Simulation summary

At the DFT-r2SCAN level, SnGeCO (R3m) (remark: doubtful: it includes the strain energy of another functional's geometry) shows an energy of formation of 0.0 eV per atom.
At the PBEsol+D3 level, MgZnCl4 (C2/m) (remark: doubtful) shows a hole mass (harmonic mean over directions) of 1.619 m_e.
At the GFN1-xTB (tight binding) level, CdZnGa4O8 (C2/m) (+0.5% biaxial strain in the (001) plane) shows an energy relative to the unstrained cell of 0.301 meV/atom and a mean in-plane stress, positive in tension of 0.839 GPa.
According to WC, a two-dimensional structure of CdBi2Te4 (cell parameters taken from MnBi2Te4) has an electron affinity of 4.4 eV.